First-principles data

crystal	symmetry	method	states at Fermi level with spin-orbit coupling [per eV per atom]
SnZn₂Au₈	C2/m, #12	DFT (r2SCAN)	0.24